Ba2 O6 Sn1 Ti1 (space group Pmm2) by DFT-PBE -> lattice parameter along the a axis 4.110 Å, length of lattice vector b 8.165 Å, length of lattice vector c 4.195 Å, mass per unit volume 6.336 g/cm3, avg. NN distance r_NN 2.155 Å, shortest Ba–X distance (X in the first shell) 2.845 Å
Ge3Si3N8 (space group P-6), +1% uniaxial strain along [0001] by DFT-PBEsol -> lattice parameter along the a axis 7.818 Å, length of lattice vector c 3.024 Å, mass per unit volume 4.297 g/cm3, avg. NN distance r_NN 1.769 Å, shortest Ge–X distance (X in the first shell) 1.829 Å, maximum first-shell Ge–neighbour separation r_max 1.856 Å
Cu7 Gd6 Zn16 (space group I-42m) by PBE+U -> lattice parameter along the a axis 8.919 Å, length of lattice vector c 12.61 Å
Ni1 Pt1 Si2 (space group Pmc2_1) by DFT-PBE -> lattice parameter along the a axis 3.472 Å, length of lattice vector b 5.862 Å, length of lattice vector c 5.410 Å, mass per unit volume 9.349 g/cm3, avg. NN distance r_NN 2.339 Å, shortest Si–X distance (X in the first shell) 2.318 Å
Al5 In2 (space group C2/m), biaxially strained by +1% in the (100) plane by DFT (LDA) -> lattice parameter along the a axis 8.856 Å, length of lattice vector b 2.995 Å, length of lattice vector c 10.06 Å, mass per unit volume 4.552 g/cm3, avg. NN distance r_NN 2.767 Å, shortest Al–X distance (X in the first shell) 2.704 Å
PtPdNi2Ge4 (space group Pm), -1.2% biaxial strain in the (001) plane by DFT-PBEsol -> lattice parameter along the a axis 5.474 Å, length of lattice vector b 3.480 Å, length of lattice vector c 6.044 Å, mass per unit volume 10.23 g/cm3, avg. NN distance r_NN 2.386 Å, shortest Ge–X distance (X in the first shell) 2.361 Å
Au2 In2 Pd1 Sb1 (space group P-4m2) by DFT (LDA) -> lattice parameter along the a axis 4.482 Å, length of lattice vector c 6.459 Å, mass per unit volume 10.90 g/cm3, avg. NN distance r_NN 2.757 Å
Bi1 Sb1 Se4 Sn1 (space group R3m) by DFT (r2SCAN) -> lattice parameter along the a axis 4.095 Å, length of lattice vector c 39.55 Å, mass per unit volume 6.640 g/cm3, avg. NN distance r_NN 2.835 Å, shortest Se–X distance (X in the first shell) 2.797 Å, maximum first-shell Se–neighbour separation r_max 3.501 Å
Te-I, biaxially strained by +3% in the (0001) plane by PBE+D3(BJ) -> lattice parameter along the a axis 4.425 Å, length of lattice vector c 5.817 Å, mass per unit volume 6.443 g/cm3, avg. NN distance r_NN 2.923 Å, shortest Te–X distance (X in the first shell) 2.923 Å, maximum first-shell Te–neighbour separation r_max 2.923 Å; vs experiment: unstrained Te (hexagonal A8, P3121): a = 4.457, c = 5.926 Å; unstrained Te (hexagonal-rhombohedral, metallic, P3121): density 6.24 g/cm³
Al2 Ga1 In1 Se6 (space group Cm), biaxially strained by +1.2% in the (001) plane by DFT (r2SCAN) -> lattice parameter along the a axis 17.03 Å, length of lattice vector b 3.850 Å, length of lattice vector c 10.80 Å, mass per unit volume 4.092 g/cm3, avg. NN distance r_NN 2.431 Å, shortest Se–X distance (X in the first shell) 2.341 Å
K1 O6 Sc1 Zr2 (space group Pmm2) by DFT-PBEsol -> lattice parameter along the a axis 3.581 Å, length of lattice vector b 7.910 Å, length of lattice vector c 4.997 Å, mass per unit volume 4.253 g/cm3, avg. NN distance r_NN 2.072 Å, shortest Zr–X distance (X in the first shell) 1.932 Å
Ir1 Pt1 W2 (space group Pmm2), biaxially strained by -2.25% in the (100) plane by DFT (r2SCAN) -> lattice parameter along the a axis 2.805 Å, length of lattice vector b 4.370 Å, length of lattice vector c 4.790 Å, mass per unit volume 21.36 g/cm3, avg. NN distance r_NN 2.705 Å, shortest Pt–X distance (X in the first shell) 2.706 Å
Ba1 F2 Hf1 O2 (space group R3m) by DFT-PBE -> lattice parameter along the a axis 3.888 Å, length of lattice vector c 20.60 Å, mass per unit volume 7.128 g/cm3, avg. NN distance r_NN 2.218 Å
As4SeS (space group Pc), at 1 GPa by r2SCAN+D3(BJ) -> lattice parameter along the a axis 6.348 Å, length of lattice vector b 10.61 Å, length of lattice vector c 3.861 Å, mass per unit volume 5.302 g/cm3, avg. NN distance r_NN 2.354 Å, shortest S–X distance (X in the first shell) 2.228 Å
Nb1 O4 W1 (space group Pmn2_1), biaxially strained by +3.6% in the (001) plane by DFT-PBE -> lattice parameter along the a axis 2.900 Å, length of lattice vector b 10.36 Å, length of lattice vector c 4.772 Å, mass per unit volume 7.891 g/cm3, avg. NN distance r_NN 2.015 Å, shortest O–X distance (X in the first shell) 1.989 Å
ordered Zr0.5Ti0.5Si (space group Pmmm), P = 8 GPa by DFT-PBEsol -> lattice parameter along the a axis 3.718 Å, length of lattice vector b 3.822 Å, length of lattice vector c 4.214 Å, mass per unit volume 5.415 g/cm3, avg. NN distance r_NN 2.666 Å, shortest Zr–X distance (X in the first shell) 2.666 Å